ωB97X-D3(BJ) run on Zn(C2H4)(C2H5) + H2 abstraction channel of the gas-phase H + Zn(C2H5)2 reaction finished: d(C-H) for the reacting bond of reactant 1 = 1.10 angstrom, first-reactant Mayer bond order for the C–H bond that undergoes reaction = 0.98, Zn Hirshfeld charge (first reactant) = 0.48 e, q(C) at the reaction center of reactant 1 (Hirshfeld) = -0.14 e
ωB97X-D3(BJ) run on the transition state of the gas-phase abstraction AlH(CH3)2 + Cl → AlH(CH2)(CH3) + HCl, doublet path finished: distance between the C and H atoms of the bond being broken = 1.83 angstrom, Mayer bond order (MBO) of the C–H bond being broken = 0.17, distance between the Cl and H atoms of the bond being made = 1.35 angstrom, Mayer bond order of the forming Cl-H bond = 0.78
ωB97X-D3(BJ) run on reactant complex of the gas-phase abstraction Rh(EtCp)(chd) + H → Rh(cyclo[C(CHCH3)CHCHCHCH])(chd) + H2, doublet; chd: 1,3-cyclohexadiene finished: C–H separation for the bond that undergoes scission in the reaction = 1.10 angstrom, Mayer bond order for the carbon–hydrogen bond that undergoes cleavage in the reaction = 0.94, hydrogen–hydrogen distance for the bond formed by the reaction = 3.16 angstrom, MBO(H–H) for the bond made in the reaction = 0.00
ωB97X-D3(BJ) run on transition state of the gas-phase abstraction Co(tmeda)Cl2 + H → Co(CH3N(CH2)CH2CH2N(CH3)CH3)Cl2 + H2, triplet path; tmeda: tetramethylethylenediamine (remark: spin-contaminated) finished: distance between the C and H atoms of the bond being broken = 1.45 angstrom, Mayer bond order (MBO) of the C–H bond being broken = 0.35, H–H distance of the bond being formed = 1.04 angstrom, Mayer bond order for the newly forming hydrogen–hydrogen bond = 0.34
ωB97X-D3(BJ) run on transition state of the gas-phase abstraction Rh(acac)3 + OH → Rh(CH3C(O)CHC(CH2)O)(acac)2 + H2O, doublet path; acac: acetylacetonate finished: distance between the C and H atoms of the bond being broken = 1.23 angstrom, Mayer bond order (MBO) of the C–H bond being broken = 0.66, distance between the O and H atoms of the bond being made = 1.32 angstrom, Mayer bond order of the forming O-H bond = 0.37
ωB97X-D3(BJ) run on the gas-phase abstraction AlH(CH3)2 + Cl → AlH(CH2)(CH3) + HCl finished: d(C-H) for the reacting bond of reactant 1 = 1.11 angstrom, first-reactant Mayer bond order for the C–H bond that undergoes reaction = 0.93, Al Hirshfeld charge (first reactant) = 0.55 e, q(C) at the reaction center of reactant 1 (Hirshfeld) = -0.32 e
ωB97X-D3(BJ) run on gas-phase abstraction Ru(C6H6)(chd) + OH → Ru(cyclo[CH2CHCHCHCHCH])(C6H6) + H2O, chd: 1,3-cyclohexadiene finished: d(C-H) for the reacting bond of reactant 1 = 1.10 angstrom, first-reactant Mayer bond order for the C–H bond that undergoes reaction = 0.94, Ru Hirshfeld charge (first reactant) = 0.32 e, q(C) at the reaction center of reactant 1 (Hirshfeld) = -0.08 e
PBE0-D3(BJ) run on gaseous BH2OC(CF3)(CHC(CF3)(O)) finished: C-H internuclear distance = 1.08 angstrom, C-F internuclear distance = 1.33 angstrom
ωB97X-D3(BJ) run on gaseous CHFClI⁻, doublet, in loosely held pieces, anion of: chlorofluoroiodomethane finished: distance between the carbon and hydrogen atoms = 1.096 angstrom, distance between the carbon and fluorine atoms = 1.341 angstrom, distance between the carbon and chlorine atoms = 1.718 angstrom, distance between the carbon and iodine atoms = 3.800 angstrom
ωB97X-D3(BJ) run on the transition state of the gas-phase abstraction Ir(acac)(CO)2 + H → Ir(CH3C(O)CHC(CH2)O)(CO)2 + H2, doublet path; acac: acetylacetonate finished: distance between the C and H atoms of the bond being broken = 1.32 angstrom, Mayer bond order (MBO) of the C–H bond being broken = 0.51, H–H distance of the bond being formed = 0.97 angstrom, Mayer bond order for the newly forming hydrogen–hydrogen bond = 0.49
ωB97X-D3(BJ) run on activated complex through which CH4 oxidatively adds to W(CO)5 in the gas phase to yield WH(CH3)(CO)5, on the singlet surface finished: distance between the C and H atoms of the bond being broken = 1.78 angstrom, Mayer bond order (MBO) of the C–H bond being broken = 0.20, distance between the W and C atoms of the bond being made = 2.37 angstrom, Mayer bond order of the forming W-C bond = 0.73, distance between the W and H atoms of the bond being made = 1.72 angstrom, Mayer bond order of the forming W-H bond = 0.61
ωB97X-D3(BJ) run on gaseous CHI3⁺, doublet, rearranged, cation of: triiodomethane finished: distance between the carbon and hydrogen atoms = 1.084 angstrom, C-I distance (min.) = 2.075 angstrom